DFT results

C2GaGeMo4 (P-6m2) by DFT-PBEsol => incompressibility 218 GPa
Rb2HgSe (rubidium mercury selenide) (Fm-3m) by vdW-DF2 => incompressibility 19 GPa
CHfNbSn (P63mc) by MACE-MPA-0 (machine-learned potential) => incompressibility 177 GPa
Cd2In2O5 (cadmium indium oxide) (R3m) by MACE-MPA-0 (machine-learned potential) => incompressibility 117 GPa
Hf2CTe (R-3m) by PET-MAD-S 1.6 (machine-learned potential) => incompressibility 138 GPa
Ag2W3Mo3O16 (silver tungsten molybdenum oxide) (C2) by SevenNet-l3i5 (machine-learned potential) => incompressibility 136 GPa
F8MgNbO2V (Cm) by rVV10 => incompressibility 25 GPa
HgRb2Se4Si (I-42m) by DFT-PBEsol => incompressibility 22 GPa
intermetallic Ti2MoNbRu4 (P4/mmm) by DFT-PBEsol => incompressibility 252 GPa
Zn5NiO6 (zinc nickel oxide) (C2/m) by PET-OMat-S (machine-learned potential) => incompressibility 165 GPa
Sn3GeS2Se6 (P3m1) by rVV10 => incompressibility 36 GPa
intermetallic NbMo2 (Cmme) by PET-OMat-S (machine-learned potential) => incompressibility 219 GPa
Fe5CoAl3Si3 (Imm2) by MACE-MPA-0 (machine-learned potential) => incompressibility 250 GPa
intermetallic Ni3AgAu2In6 (R-3) by PET-OMat-S (machine-learned potential) => incompressibility 73 GPa
barium gallate (BaGa2O4) (C2) by DFT-HSE06 => incompressibility 74 GPa
AgGeInO4 (I-4) by DFT-r2SCAN => incompressibility 63 GPa